At the r2SCAN+D4 level, Li2AlBSe4 (I-4) shows a harmonic average of the effective mass of holes over crystal directions of 0.475 mₑ.
According to r2SCAN+SOC, rhombohedral Ba₂LaRuO₆ (R3̄, no. 148) ([0001] axis strained uniaxially by +1%) (remark: not the ground state) has a magnetization M of 0.3 μ_B/atom.
At the DSH level, NaBiSTe (R3m) shows a calculated direct gap Eg,dir of 2.216 eV.
At the EV93 level, rhombohedral Ca₃Sc₄O₉ (R3̄, no. 148) (remark: doubtful) shows an electron effective mass of 1.48 mₑ.